Computed values

ZrCuGe [Pnma], (001) surface, 14.6 Å film by HISS -> average DOS within approximately ±0.2 eV of the Fermi level 0.382 states/eV per atom
Ca₅Pd₄Au [P4/mmm] by HSE (remark: doubtful) -> average DOS within approximately ±0.2 eV of the Fermi level 0.299 states/eV per atom
CoCuSn₄, (112̄0)-cut slab, film thickness ~9 Å, {110}-oriented with respect to the parent cubic axes, Ag in place of the outermost Sn by GGA-PBEsol -> average DOS within approximately ±0.2 eV of the Fermi level 0.673 states/eV per atom, highest spin magnetic moment among all atomic sites 1.303 μB
TiNiGe₂ [P4/nmm] by r2SCAN+rVV10 -> average DOS within approximately ±0.2 eV of the Fermi level 0.724 states/eV per atom
Ti₅FeN₆ [C2/m], (010)-oriented surface, d_slab = 13.4 Å by GGA-PBEsol (remark: not the ground state) -> average DOS within approximately ±0.2 eV of the Fermi level 0.455 states/eV per atom, spin polarisation near the Fermi level -6.42 %, highest spin magnetic moment among all atomic sites 3.068 μB
TiTaAl [P6₃/mmc], (101̄0)-oriented surface, d_slab = 3.9 Å by SCAN+rVV10 -> average DOS within approximately ±0.2 eV of the Fermi level 1.093 states/eV per atom
MgNi2Al [Fm-3m], (110) surface, 4.1 Å film by GGA-PBEsol -> average DOS within approximately ±0.2 eV of the Fermi level 0.608 states/eV per atom
Au₂Ag₃ [Immm] by MS-B86bl -> average DOS within approximately ±0.2 eV of the Fermi level 0.259 states/eV per atom
Pt2AuZn6 [C2/m], (100) surface, 8.1 Å film by r2SCAN+SOC -> average DOS within approximately ±0.2 eV of the Fermi level 0.336 states/eV per atom
BaSr₂Ca₄ [P3m1], (112̄0)-oriented surface, d_slab = 6.0 Å by GGA-PBEsol -> average DOS within approximately ±0.2 eV of the Fermi level 1.593 states/eV per atom
ZrCoSi [Pnma], (100)-oriented surface, d_slab = 16.0 Å by v2-sregTM -> average DOS within approximately ±0.2 eV of the Fermi level 0.739 states/eV per atom
YRh₄Ge₂ [P4₂/mnm], (001)-oriented surface, d_slab = 5.8 Å by HSE -> average DOS within approximately ±0.2 eV of the Fermi level 0.592 states/eV per atom
ScTe₃ [Cmcm] by LDA -> average DOS within approximately ±0.2 eV of the Fermi level 0.264 states/eV per atom
MgLaSi2 [I41/amd], (110) surface, 7.6 Å film by r²SCAN (remark: doubtful) -> average DOS within approximately ±0.2 eV of the Fermi level 0.336 states/eV per atom
YTaAl [P4/nmm] by vdW-DF -> average DOS within approximately ±0.2 eV of the Fermi level 0.755 states/eV per atom
MgRhSi2 [Cmcm], (010) surface, 13.4 Å film by v2-sregTM -> average DOS within approximately ±0.2 eV of the Fermi level 0.281 states/eV per atom
Ir₂PdSi₂ [P4/mbm], (100)-oriented surface, d_slab = 17.5 Å by LDA -> average DOS within approximately ±0.2 eV of the Fermi level 0.422 states/eV per atom
TiV5 [Cmmm], (100) surface, 8.6 Å film by r²SCAN -> average DOS within approximately ±0.2 eV of the Fermi level 1.514 states/eV per atom
Sr2CoOsO6 [I4/m] by SOGGA -> average DOS within approximately ±0.2 eV of the Fermi level 0.837 states/eV per atom, spin polarisation near the Fermi level 18.19 %, highest spin magnetic moment among all atomic sites 2.611 μB
Zr₂VCo₃ [P6₃/mmc], (101̄0)-oriented surface, d_slab = 8.7 Å by GGA-PBEsol -> average DOS within approximately ±0.2 eV of the Fermi level 1.343 states/eV per atom
VMnFeAl [F4̄3m], (110)-oriented surface, d_slab = 4.0 Å by GGA-PBEsol (remark: doubtful) -> average DOS within approximately ±0.2 eV of the Fermi level 0.863 states/eV per atom, spin polarisation near the Fermi level -41.42 %, highest spin magnetic moment among all atomic sites 2.268 μB
BaIrRhSi₂ [I4̄m2], (100)-oriented surface, d_slab = 6.1 Å by r²SCAN -> average DOS within approximately ±0.2 eV of the Fermi level 0.499 states/eV per atom
ScHfIrPd [F4̄3m] by vdW-DF-C09 -> average DOS within approximately ±0.2 eV of the Fermi level 0.664 states/eV per atom, average electron speed at the Fermi level 4.736 10⁵ m/s
Sr₂IrGa₂ [C2/m], (010)-oriented surface, d_slab = 4.3 Å by HISS -> average DOS within approximately ±0.2 eV of the Fermi level 0.568 states/eV per atom
HfCoGe2 [P4/nmm] by r2SCAN+rVV10 -> average DOS within approximately ±0.2 eV of the Fermi level 0.427 states/eV per atom
Hf2NbVN4 [Cm], (010) surface, 6.2 Å film by r²SCAN -> average DOS within approximately ±0.2 eV of the Fermi level 0.380 states/eV per atom
Z-phase TaCrN by r²SCAN -> average DOS within approximately ±0.2 eV of the Fermi level 0.338 states/eV per atom
SrRuSi3 [I4mm], (100) surface, 6.3 Å film by MGGAC -> average DOS within approximately ±0.2 eV of the Fermi level 0.415 states/eV per atom
Ti₂In₂N [R3̄m], (101̄1)-oriented surface, d_slab = 8.1 Å by HISS -> average DOS within approximately ±0.2 eV of the Fermi level 0.350 states/eV per atom
cupric oxide [I4/m] by HSE -> average DOS within approximately ±0.2 eV of the Fermi level 0.413 states/eV per atom
TiMnSe₄ [C2/m], isolated sheet, 1 monolayer by rev-vdW-DF2 -> average DOS within approximately ±0.2 eV of the Fermi level 0.377 states/eV per atom, spin polarisation near the Fermi level -38.93 %, highest spin magnetic moment among all atomic sites 2.617 μB
LaPdGeP [P4/nmm], (100)-oriented surface, d_slab = 6.2 Å by HSE -> average DOS within approximately ±0.2 eV of the Fermi level 0.428 states/eV per atom